HISS predicts that a (100)-oriented surface of Ba2PbF6 in Immm, no. 71 (thickness t = 8.6 Å) (remark: doubtful: it includes the strain energy of another functional's geometry) has an E_surf of 0.38 J m⁻².
hybrid DFT (HSE06) gives a (100) film of CaPtAl (about 7 Å thick, with Sn for the outermost Al) a N(E) within ~0.2 eV of EF of 0.325 states/eV per atom.
DFT-PBEsol predicts that a (11-20) film of HfN (about 8 Å thick, with Zr for the outermost Hf) has a vacuum work function of 3.33 eV.
hybrid DFT (HSE06) predicts that the neutral point defect V_Bi (site 1 of 2) in CaBiO3 in C2/c, no. 15 (relative to the pure elements, supercell of 40 atoms) (remark: doubtful: it includes the strain energy of another functional's geometry) has an E_f of 5.66 eV.
DFT (LDA) predicts that the (100) surface of ScZrIn in I4mm (8.2 Å film) has a N(E) within ~0.2 eV of EF of 1.122 states/eV per atom.
DFT-PBEsol predicts that a (110)-oriented surface of MgZrPdCu in F-43m, no. 216 (thickness t = 6.8 Å) has an E_surf of 1.52 J m⁻².
hybrid DFT (HSE06) predicts that a (10-10)-oriented surface of Sc3Pd2Cu in P-3m1, no. 164 (thickness t = 11.9 Å) has a vacuum work function of 3.29 eV.
hybrid DFT (HSE06) predicts that a neutral Ag vacancy (next to 2 Ag, 4 Cu, 2 Ni and 4 Sn) in Ag2Cu3NiSn2 in Pm (32-atom cell, from the pure elements) (remark: doubtful: it includes the strain energy of another functional's geometry) has an E_f of 0.32 eV.
hybrid DFT (HSE06) gives the point defect Mg_Si in trichromium silicide (Cr3Si) in Pm-3n, no. 223 (1 of 8 replaced) a N(E) within ~0.4 eV of EF of 0.495 states/eV per atom.
r2SCAN+D3(BJ) predicts that the neutral point defect V_Te (2-fold site) in As2Te5 in C2/m, no. 12 (periodic cell with 35 atoms) has a mean radial displacement of the defect's first coordination shell (positive outward) of 0.117 Å and a maximum atomic displacement in the host lattice of 0.377 Å.
SevenNet-0 (machine-learned potential) predicts that the (001) surface of LiInSi2O6 in C2/c (5.1 Å film) has an E_surf of 1.14 J m⁻².
hybrid DFT (HSE06) gives Cu2ZnSiSe2Te2 in Fmm2, no. 42 a calculated largest energy gap near the Fermi level of 0.897 eV and a calculated HOMO-LUMO energy gap ΔEHL of 0.897 eV.
DFT (r2SCAN) gives CaMg5P4 in P-3m1, no. 164 an atomic volume of 20.5 Å³ per atom.
PET-OMAD-S (machine-learned potential) predicts that a (110)-oriented surface of CuZnAs in F-43m, no. 216 (thickness t = 8.1 Å) has an E_surf of 0.86 J m⁻².
hybrid DFT (HSE06) gives a (100)-cut slab of chromium diphosphide (CrP2) (thickness ≈ 7 Å) a vacuum work function of 4.62 eV.
hybrid DFT (HSE06) predicts that CoPd2Sb8 in P-1, no. 2 has a calculated band gap of 0.00 eV.